DFT results

| Crystal | Space group | Method | Magnetic moment per atom [μB per atom] |
|---|---|---|---|
| CrB$_{2}$ | No. 166 | GGA-PBE | 0.00 |
| Fe$_{2}$Se$_{3}$ | No. 63 | r²SCAN | 0.00 |
| TiNbBe3Al | P63mc | r²SCAN | 0.23 |
| LuRh$_{6}$SbAs$_{3}$ | No. 187 | GGA-PBEsol | 0.00 |
| TlInI$_{2}$ | No. 166 | r2SCAN+rVV10 | 0.00 |
| Y$_{2}$Mn$_{3}$Co$_{14}$ | No. 166 | r²SCAN | 1.71 |
| Ag$_{5}$Fe$_{3}$Al$_{2}$S$_{10}$ | No. 6 | r²SCAN | 0.00 |
| LiMnIO$_{6}$ | No. 149 | r²SCAN | 0.00 |